Calculated properties

At the LDA (VWN) level, CsCl-type MgPd (Pm-3m) shows a N(E) within ~0.2 eV of E_F of 0.460 states/eV per atom. At the BLYP level, C49 HfSi2 (Cmcm) shows a N(E) within ~0.2 eV of E_F of 0.225 states/eV per atom. At the PBEsol level, the (111) surface of L12 LaSn3 (Pm-3m) (5.5 Å film) (remark: doubtful) shows a N(E) within ~0.2 eV of E_F of 0.558 states/eV per atom. At the WC level, the (11-20) surface of SrAu2 (P6/mmm) (9.6 Å film) shows a N(E) within ~0.2 eV of E_F of 0.299 states/eV per atom. At the LDA (VWN) level, the (0001) surface of Ru3Ga (P63/mmc) (10.8 Å film) shows a N(E) within ~0.2 eV of E_F of 1.312 states/eV per atom. According to r2SCAN+rVV10, an atomically thin sheet of TaSn3Se8 (P2/m) (1L) has a N(E) within ~0.2 eV of E_F of 0.144 states/eV per atom. According to PBE+D4, Al4C2Si (11-20) (R-3m) (thickness t = 8.9 Å) has a N(E) within ~0.2 eV of E_F of 0.073 states/eV per atom. At the r2SCAN+rVV10 level, Nb3Mo4 (C2/m) shows a N(E) within ~0.2 eV of E_F of 0.500 states/eV per atom. At the PBE level, a (110)-oriented film of Cs (roughly 8 Å in thickness, outermost Cs sites occupied by Ba) shows a N(E) within ~0.2 eV of E_F of 1.922 states/eV per atom. At the PBEsol level, the (110) surface of ZrTaC2 (P4/mmm) (4.6 Å film) shows a N(E) within ~0.2 eV of E_F of 0.312 states/eV per atom. At the PBEsol level, an atomically thin sheet of TiSnSe4 (P2/m) (1L) shows a N(E) within ~0.2 eV of E_F of 0.209 states/eV per atom. At the PBE level, a (001)-oriented film of AuGa (roughly 10 Å in thickness, outermost Ga sites occupied by Al) (remark: doubtful) shows a N(E) within ~0.2 eV of E_F of 0.447 states/eV per atom. At the PBE level, a (010)-oriented film of NbWMo (thickness: approx. 9 Å, indexing: ordered cell) shows a N(E) within ~0.2 eV of E_F of 0.858 states/eV per atom. At the PBEsol level, TiCoNiAl (110) (P4mm) (thickness t = 6.2 Å) shows a N(E) within ~0.2 eV of E_F of 0.706 states/eV per atom. At the r2SCAN level, HfTiC2 (110) (P4/mmm) (thickness t = 8.9 Å) shows a N(E) within ~0.2 eV of E_F of 0.143 states/eV per atom. According to r2SCAN+rVV10, an atomically thin sheet of NbW3S8 (Cm) (1L) has a N(E) within ~0.2 eV of E_F of 0.287 states/eV per atom.